DFT results

[r²SCAN] (001) ScPd4As2 surface [P4_2/mnm, #136], 10.0-Å-thick slab: work function = 4.64 eV
[HSE06] (110) RhCo2Ni2Al5 surface [P4/mmm, #123], 8.1-Å-thick slab (remark: doubtful): work function = 4.91 eV
[r²SCAN] (10-10) Mg2RhSi surface [P6_3/mmc, #194], 3.6-Å-thick slab: work function = 2.82 eV
[r²SCAN] (100) Nb2S surface [P4/nmm, #129], 5.0-Å-thick slab: work function = 3.82 eV
[rev-vdW-DF2] MoReS3Se [P2/m, #10], isolated sheet, number of layers: 4: work function = 4.23 eV
[PBEsol] (0001) NpBr3 surface [P6_3/m, #176], 8.7-Å-thick slab (remark: doubtful: the run may have ended in a false, metastable or unconverged electronic or spin state): work function = 4.65 eV
[PBEsol] (100) GaB2As2Sb surface [Imm2, #44], 5.3-Å-thick slab: work function = 5.13 eV
[HISS] (100) ZrMn2B2 surface [I4/mmm, #139], 8.4-Å-thick slab (remark: doubtful): work function = 4.20 eV
[PBEsol] (10-10) Y3Pd2Zn surface [P-3m1, #164], 4.3-Å-thick slab: work function = 3.08 eV
[HSE06] (110) RuPtNi3Al5 surface [P4mm, #99], 8.4-Å-thick slab: work function = 4.85 eV
[TASK] (010) CrGa2Sb2 surface [Ibam, #72], 11.7-Å-thick slab (remark: doubtful): work function = 4.31 eV
[HSEsol] LaY4Au5, (110)-oriented film, approximately 10 Å thick, with Ni on the outermost Au sites: work function = 2.93 eV
[r²SCAN+SOC] (110) Y2PtAg surface [P4/mmm, #123], 5.0-Å-thick slab: work function = 3.09 eV
[PBEsol] (100) Pt8Ni surface [I4/mmm, #139], 16.5-Å-thick slab: work function = 5.33 eV
[vdW-DF2] Ta4Mo, (100)-oriented film, t_film ≈ 11 Å, surface ∥ parent {210}_cubic, outermost Ta → Zr: work function = 3.91 eV
[r²SCAN] TiV5, (110)-oriented film, t_film ≈ 14 Å, surface ∥ parent {211}_cubic, outermost V → Nb: work function = 3.60 eV
[LDA] NiNb2S6 [C2/m, #12], isolated sheet, number of layers: 2: work function = 5.75 eV
[TM] WMo [Fd-3m], (111) surface, 14.5 Å film: work function = 4.24 eV
[optB88-vdW] Mg4PtPdGe2 [P-6m2], (11-20) surface, 6.6 Å film: work function = 4.02 eV
[LDA] SrPd2Sb [Pnma], (001) surface, 9.5 Å film: work function = 3.49 eV
[PBEsol] (010) Ag2PdO2 surface [Immm, #71], 9.0-Å-thick slab: work function = 5.33 eV
[PBEsol] (100) TiMo2Ga2 surface [P4/mbm, #127], 13.3-Å-thick slab: work function = 4.39 eV
[PBEsol] Au4Ag3In2 [C2/m], (001) surface, 8.4 Å film: work function = 4.46 eV
[HSE06] (100) CaRhGa3 surface [I4mm, #107], 8.4-Å-thick slab: work function = 3.58 eV